Simulation summary

## InBNSb (P3m1, No. 156), biaxially strained by -1.2% in the (0001) plane
DFT (r2SCAN) results
a-axis lattice constant: 3.577 Å
c: 6.153 Å
theoretical density: 6.366 g/cm^3
average nearest-neighbour interatomic distance: 1.891 Å
shortest center-to-vertex distance in the Sb coordination polyhedron: 2.288 Å
longest center-to-vertex distance in the Sb coordination polyhedron: 2.288 Å

## GaAlN<sub>2</sub> (P3m1, No. 156)
DFT (PBE) results
hole eff. mass (directional harmonic avg.): 0.722 m0

## Ga<sub>3</sub>AlP<sub>2</sub>As<sub>2</sub> (Pmm2, No. 25), uniaxially strained by -1% along [001]
PET-OMat-S (machine-learned potential) results
atomic volume: 22.2 Å³/atom

## Fe<sub>2</sub>HgZn<sub>4</sub> (P2/m, No. 10)
DFT (PBE) results
a-axis lattice constant: 8.968 Å
length of lattice vector b: 2.672 Å
c: 8.986 Å
conventional unit cell angle β: 90.40 deg

## SiAl6 (C2/m)
DFT (PBEsol) results
average distance from the Si site to its 12 nearest neighbors: 2.797 Å

## titanium monosilicide (Cmmm, No. 65)
DFT (LDA) results
atomic volume: 13.8 Å³/atom

## Cs<sub>2</sub>PtC<sub>2</sub> (P-3m1, No. 164), uniaxially strained by +1.5% along [0001]
DFT (PBEsol) results
computed band gap E<sub>g</sub>: 1.28 eV

## GeS2 (I-42d)
DFT (PBE) results
remark: without LO-TO splitting
highest optical phonon frequency at Γ: 382 cm-1

## TiSn3S7Te (R3m)
GLLB-SC results
computed minimum direct band gap: 0.682 eV

## VSnSe<sub>4</sub> (P-3m1, No. 164), biaxially strained by -3.6% in the (0001) plane
DFT (LDA) results
remark: doubtful: the average over energy may be far from the value at the Fermi level itself, and can even change the other way
density of states N(E) averaged over approximately E<sub>F</sub> ± 0.2 eV: 0.441 states/eV per atom

## Li<sub>2</sub>VFeGa (Cmce, No. 64)
DFT (PBE) results
atomic volume: 16.1 Å³/atom

## SbO (Pm-3m)
DFT (PBEsol) results
bulk modulus B<sub>0</sub>: 118 GPa